Simulation summary

compound	space group	case	method	remark	result
monoclinic Ba4Zn2AsPBi2	Cm	-1.5% biaxial strain in the (001) plane	PET-OMat-S+D3(BJ) (machine-learned potential)	-	strain energy 2.885 meV/atom; average in-plane stress (tensile positive) -0.918 GPa
MnFe2Pt4Ni5	Pmm2	+3% uniaxial strain along [100]	PET-OMat-S (machine-learned potential)	-	strain energy 5.112 meV/atom; uniaxial stress σ (positive in tension) 4.184 GPa
monoclinic TiHf2S3Se3	Cm	+0.75% biaxial strain in the (001) plane	PET-MAD-S 1.6+D3(BJ) (machine-learned potential)	-	strain energy 1.082 meV/atom; average in-plane stress (tensile positive) 1.058 GPa
monoclinic TaSbO5	P2/m	+1.6% biaxial strain in the (001) plane	AM05	doubtful: it includes the strain energy of another functional's geometry	strain energy 13.88 meV/atom
Sn2Ge5Se7	C2/m	-3% uniaxial strain along [001], other dimensions held	DFT (PBEsol)	-	strain energy 5.913 meV/atom; uniaxial stress σ (positive in tension) -2.716 GPa
In4AlP5	R3m	-3% biaxial strain in the (0001) plane, other dimensions held	DFT-LDA	-	strain energy 25.60 meV/atom; average in-plane stress (tensile positive) -6.099 GPa
tetragonal Cd4MgSe5	I-4m2	+2% uniaxial strain along [110]	vdW-DF-cx	-	strain energy 0.737 meV/atom; uniaxial stress σ (positive in tension) 0.472 GPa
trigonal GaInP2	P3m1	+2% uniaxial strain along [11-20]	GFN1-xTB (tight binding)	-	strain energy 2.519 meV/atom; uniaxial stress σ (positive in tension) 1.690 GPa
trigonal Sc2Ge2Te5	P-3m1	+2% uniaxial strain along [1-100]	PBEsol0	doubtful: it includes the strain energy of another functional's geometry	strain energy 4.828 meV/atom
monoclinic Sn2Ge3	Cm	+0.75% biaxial strain in the (001) plane	PET-MAD-S 1.6 (machine-learned potential)	-	strain energy 0.899 meV/atom; average in-plane stress (tensile positive) 0.672 GPa
trigonal SnGe7Si4	P3m1	+1% biaxial strain in the (0001) plane	DFT (PBEsol)	-	strain energy 2.160 meV/atom; average in-plane stress (tensile positive) 1.550 GPa
Fe2GeS4	Fd-3m	+1.6% biaxial strain in the (001) plane, other dimensions held	PET-OMat-S (machine-learned potential)	-	strain energy 6.516 meV/atom; average in-plane stress (tensile positive) 3.860 GPa
trigonal PtSn3Se8	P-3m1	+0.8% biaxial strain in the (0001) plane	r²SCAN+rVV10	-	strain energy 1.342 meV/atom; average in-plane stress (tensile positive) 1.089 GPa
Ga2AlP3	P3m1	+2% uniaxial strain along [0001], other dimensions held	GFN1-xTB (tight binding)	-	strain energy 3.602 meV/atom; uniaxial stress σ (positive in tension) 2.573 GPa
orthorhombic NiNa2O2	Immm	+3% uniaxial strain along [100], other dimensions held	PET-MAD-S 1.6 (machine-learned potential)	-	strain energy 8.223 meV/atom; uniaxial stress σ (positive in tension) 7.166 GPa
CsBiF4	R-3m	+0.75% shear strain between [0001] and [1-100]	DFT (PBEsol)	-	strain energy 0.073 meV/atom; tangential stress 0.142 GPa
GeBrI	-	2D form, +1% biaxial strain in its plane	PET-OMat-S (machine-learned potential)	-	strain energy 0.919 meV/atom; average in-plane stress σ2D (+ tensile, − compressive) 0.282 N/m
cubic perovskite NbSrO3	-	+2.4% biaxial strain in the (001) plane, other dimensions held	PET-OMat-S (machine-learned potential)	-	strain energy 18.39 meV/atom; average in-plane stress (tensile positive) 8.502 GPa
10H-ZnS	P6_3mc	+1.5% uniaxial strain along [11-20]	Stillinger-Weber (force field)	-	strain energy 0.816 meV/atom; uniaxial stress σ (positive in tension) 0.898 GPa
tetragonal Nb2SrLi2O7	I4/mmm	+1% biaxial strain in the (001) plane	DFT (PBEsol)	-	strain energy 2.408 meV/atom; average in-plane stress (tensile positive) 3.322 GPa
rhombohedral CsICl2	R-3m	+4.5% shear strain between [0001] and [1-100]	PBE+D3	-	strain energy 1.492 meV/atom; tangential stress 0.279 GPa
orthorhombic Tl5Th3	Cmcm	+0.5% biaxial strain in the (001) plane	MACE-MPA-0 (machine-learned potential)	-	strain energy 0.442 meV/atom; average in-plane stress (tensile positive) 0.486 GPa
monoclinic Zn3CdTe4	Cm	-1.5% biaxial strain in the (001) plane	Stillinger-Weber (force field)	-	strain energy 3.264 meV/atom; average in-plane stress (tensile positive) -1.168 GPa
Ba2In2O5	Ima2	-2.25% uniaxial strain along [100], other dimensions held	PET-MAD-S 1.6 (machine-learned potential)	-	strain energy 4.406 meV/atom; uniaxial stress σ (positive in tension) -3.727 GPa
monoclinic Ga5As4Sb	Cm	+3% uniaxial strain along [010]	DFT (PBEsol)	doubtful	strain energy 6.472 meV/atom
NaNbO3	R3m	+1.6% uniaxial strain along [0001]	MACE-MPA-0+D3(BJ) (machine-learned potential)	-	strain energy 1.508 meV/atom; uniaxial stress σ (positive in tension) 2.354 GPa
ZrMo2O8	C2/c	-3% biaxial strain in the (010) plane	PET-OMat-S (machine-learned potential)	-	strain energy 9.990 meV/atom; average in-plane stress (tensile positive) -3.493 GPa
trigonal Ge2As2Te5	P-3m1	-0.8% biaxial strain in the (0001) plane	rev-vdW-DF2	-	strain energy 1.016 meV/atom; average in-plane stress (tensile positive) -0.740 GPa
orthorhombic GaInTe2	I222	+1% biaxial strain in the (100) plane	PET-OMat-S (machine-learned potential)	-	strain energy 0.673 meV/atom; average in-plane stress (tensile positive) 0.347 GPa
tetragonal GaSc2YN4	I4/mmm	-1% biaxial strain in the (100) plane	SevenNet-l3i5 (machine-learned potential)	-	strain energy 3.160 meV/atom; average in-plane stress (tensile positive) -4.298 GPa
monoclinic Sn3SiGe4	Cm	-0.5% biaxial strain in the (001) plane	DFT (PBEsol)	-	strain energy 0.441 meV/atom; average in-plane stress (tensile positive) -0.537 GPa
triclinic Pb2BaAs2O8	P1	-2% biaxial strain in the (010) plane	SevenNet-l3i5 (machine-learned potential)	-	strain energy 3.693 meV/atom; average in-plane stress (tensile positive) -1.861 GPa